Calculated properties

Compound & Space group & Method & Result \\
\hline
Ba2ErBiO6 (barium erbium bismuth oxide) & C2/m, no. 12 & r²SCAN & nearest neighbours (Bi–O) 2.10 Å; nearest neighbours (Er–O) 2.20 Å; nearest neighbours (Ba–O) 2.77 Å \\
Ti2VSb (titanium vanadium antimonide) & Ama2, no. 40 & r²SCAN & nearest neighbours (Ti–Ti) 2.55 Å; nearest neighbours (Ti–V) 2.55 Å; nearest neighbours (V–Sb) 2.86 Å \\
PbCuTe2O7 & Pbcm, no. 57 & r²SCAN & nearest neighbours (Te–O) 1.86 Å; nearest neighbours (Cu–O) 1.93 Å; nearest neighbours (Pb–O) 2.56 Å \\
Ba3LuIr2O9 (barium lutetium iridium oxide) & P6_3/mmc, no. 194 & r²SCAN & nearest neighbours (Ir–O) 1.96 Å; nearest neighbours (Lu–O) 2.16 Å; nearest neighbours (Ba–O) 2.90 Å \\
Cs3HfF8 (cesium hafnium fluoride) & I-42m, no. 121 & r²SCAN & nearest neighbours (Hf–F) 2.07 Å; nearest neighbours (Cs–F) 2.93 Å \\
BaAl4O7 & Pnma & r²SCAN & nearest neighbours (Al–O) 1.72 Å; nearest neighbours (Ba–O) 2.76 Å \\
Sr3PdSi2 (strontium palladium silicide) & P2_1/c, no. 14 & r²SCAN & nearest neighbours (Pd–Si) 2.43 Å; nearest neighbours (Sr–Si) 3.04 Å \\
AuTeSe4 & C2/m, no. 12 & r2SCAN+rVV10 & nearest neighbours (Se–Se) 2.41 Å; nearest neighbours (Au–Se) 2.60 Å; nearest neighbours (Te–Se) 2.82 Å \\
Pd6Au5As & Immm & r²SCAN & nearest neighbours (Pd–As) 2.48 Å; nearest neighbours (Pd–Au) 2.73 Å \\
Ca4Ni4Si3 (calcium nickel silicide) & Cmcm, no. 63 & r²SCAN & nearest neighbours (Ni–Si) 2.32 Å; nearest neighbours (Ca–Si) 2.87 Å; nearest neighbours (Ca–Ni) 2.88 Å \\
BaAgGe2 (barium silver germanide) & Cmcm, no. 63 & r²SCAN & nearest neighbours (Ge–Ge) 2.58 Å; nearest neighbours (Ag–Ge) 2.64 Å; nearest neighbours (Ba–Ge) 3.47 Å \\
Tl3InF4 (thallium indium fluoride) & Pmn2_1, no. 31 & r2SCAN+rVV10 & nearest neighbours (In–F) 2.19 Å; nearest neighbours (Tl–F) 2.48 Å \\
intermetallic Ba2Ca3Sn4 & P2_1/c, no. 14 & r²SCAN & nearest neighbours (Sn–Sn) 2.91 Å; nearest neighbours (Ca–Sn) 3.27 Å; nearest neighbours (Ba–Sn) 3.54 Å \\
intermetallic Y2In & P-62m, no. 189 & r²SCAN & nearest neighbours (Y–In) 3.09 Å \\
ScPuO5 (scandium plutonium oxide) & C2/c, no. 15 & r2SCAN+U & nearest neighbours (Pu–O) 1.86 Å; nearest neighbours (Sc–O) 2.05 Å \\
BaMgAu5Si2 (barium magnesium gold silicide) & P4/mmm, no. 123 & r²SCAN & nearest neighbours (Au–Si) 2.40 Å; nearest neighbours (Mg–Au) 2.80 Å; nearest neighbours (Ba–Au) 3.31 Å \\